DFT results

With PBE0-D3(BJ)//ωB97X-D3(BJ), we obtain for the gas-phase dissociation nacnac → CH3NC(CH3)CHC(CH3)N + CH3 (parent molecule: the neutral radical of the N,N'-dimethyl-2,4-pentanediiminato ligand) (remark: not checked against measurements) a bond strength (BDE, 0 K) of 2.98 eV.

Calculations on the reaction CCCC* → CCC* + C* on Mo(110) with harmonic transition-state theory on optB88-vdW//rev-vdW-DF2 (remark: the same calculation in rev-vdW-DF2 missed its lab check on barriers) yield a 200 °C forward rate constant, log10(k/s⁻¹) of -1.5, a 300 °C forward rate constant, log10(k/s⁻¹) of 1.0, a 400 °C forward rate constant, log10(k/s⁻¹) of 2.9 and a log10 of the backward rate constant in site⁻¹ s⁻¹ at 300 °C and unit coverages of 0.5.

With r2SCAN+rVV10, we obtain for the reaction Si2H6(g) → SiH3* + SiH3* (dissociative adsorption; the two halves go to the two atoms of one dimer) at whichever two nearby dimer atoms give the lowest path (bare Si and bare Si) on adsorbate-free Si(001)-(2×1) (2.36 nm² surface cell) a Si-Si distance at the transition state (a bond that the reaction forms, shorter of two) of 2.51 Å, a Si-Si distance at the transition state (a bond that the reaction forms, longer of two) of 2.66 Å, a transition-state interatomic distance of the Si–Si bond broken in the reaction of 2.49 Å and a minimum possible magnitude of the imaginary frequency at the saddle point of 237 cm^-1.

With DFT-PBEsol, we obtain for a perovskite cell of 8 SrHfO3 units with co-substitution of 1 Sr by La and 1 O by N (stress-free Pm cell, most stable ordering found, pseudocubic frame with a ≤ b ≤ c, single-domain state at 0 K, strain held fixed) (remark: the same calculation in r2SCAN+rVV10 missed its lab check; the cell is polar, so this may be a frozen ferroelectric's response) a directionally averaged static relative permittivity ε_r of 32.0, a static relative permittivity along the a axis of 31.5, a static relative permittivity along the b axis of 31.1 and a c-axis static κ of 33.4.